DFT results

At the LDA level, PbK2SeSO8 (R3m, #160) (remark: doubtful: the cell and its end members may not have kept one structure) shows an energy of mixing from K2PbS2O8 and K2PbSe2O8 in the R-3m structure of 4.717 meV/atom.